{"formula": "amorphous In-Ga-Zn oxide (In:Ga:Zn = 5:1:6)", "case": "O atom (bonded to 2 In and 2 Zn; 3.37 Å from the defect) at an O vacancy (charge 0; the missing O was bonded to 1 In and 2 Zn; nearest metals In at 1.3 Å, Zn at 1.7 Å, Zn at 2.7 Å, Zn at 2.8 Å and Zn at 3.2 Å)", "xc": "r2SCAN meta-GGA", "remark": "not checked against measurements; a learned potential made the glass; includes a lasting rearrangement of the glass; with the core hole its sign may differ", "initial-state O 1s core-level shift (CLS) from the mean O binding energy in the defect-free film [eV]": 0.29, "defect-induced initial-state shift in the O 1s binding energy of the same atom [eV]": -0.04}
{"formula": "amorphous In-Zn oxide (In:Zn = 5:1)", "case": "O atom (bonded to 3 In; 2.97 Å from the defect) at an O vacancy (charge 0; the missing O was bonded to 3 In; nearest metals In at 1.7 Å, In at 1.8 Å, In at 2.1 Å, In at 3.5 Å and In at 3.8 Å)", "xc": "r2SCAN meta-GGA", "remark": "not checked against measurements; a learned potential made the glass; it may ionize in a larger cell; with the core hole its sign may differ", "initial-state O 1s core-level shift (CLS) from the mean O binding energy in the defect-free film [eV]": -0.08, "defect-induced initial-state shift in the O 1s binding energy of the same atom [eV]": 0.02}
{"formula": "gallium zinc oxide (amorphous, 1 Ga per 1 Zn)", "case": "O atom (bonded to 3 Ga; 3.60 Å from the defect) at interstitial H (charge -1; as H on metal; nearest metals Zn at 1.6 Å, Zn at 2.0 Å, Zn at 3.2 Å, Ga at 3.2 Å and Zn at 3.5 Å)", "xc": "r2SCAN meta-GGA", "remark": "not checked against measurements; a learned potential made the glass; usually not the lowest form at this charge; without the cell's charged background, about 0.2 eV higher per unit of positive charge; with the core hole its sign may differ", "initial-state O 1s core-level shift (CLS) from the mean O binding energy in the defect-free film [eV]": 0.75, "defect-induced initial-state shift in the O 1s binding energy of the same atom [eV]": 0.10}
{"formula": "amorphous In-Ga-Zn-O (In:Ga:Zn = 1:1:2)", "case": "O atom (bonded to 2 In and 1 Ga; 2.98 Å from the defect) at an O vacancy holding one H (charge -1; as H on metal; the missing O was bonded to 2 In and 2 Zn; nearest metals Zn at 1.7 Å, Zn at 2.0 Å, In at 2.1 Å, In at 2.1 Å and In at 3.1 Å)", "xc": "r2SCAN meta-GGA", "remark": "not checked against measurements; a learned potential made the glass; it may ionize in a larger cell; metals trap two of the electrons, and in HSE06 such forms are almost never as stable as charge +1; without the cell's charged background, about 0.2 eV higher per unit of positive charge; with the core hole its sign may differ", "initial-state O 1s core-level shift (CLS) from the mean O binding energy in the defect-free film [eV]": 0.05, "defect-induced initial-state shift in the O 1s binding energy of the same atom [eV]": -0.16}